Computed values

compound; symmetry; functional; remark; N(E) within ~0.4 eV of EF [states/eV per atom]; G_VRH [GPa]; Hill-averaged Young's modulus [GPa]; stiffness matrix element C11 [GPa]; stiffness matrix element C12 [GPa]; stiffness matrix element C13 [GPa]
cobalt platinum nickel nitride (CoPtNi2N); P4/mmm; PBEsol; not the ground state; 1.410; 85.97; 231.9; 389.6; 178.0; 188.7